- Mg5Al (space group P-62m): DFT (r2SCAN) worst-axis ρ_0λ 9.98 ×10⁻¹⁶ Ω m²
- MoPd₂Au₂ (space group P-3m1): DFT (r2SCAN) worst-axis ρ_0λ 18.7 ×10⁻¹⁶ Ω m²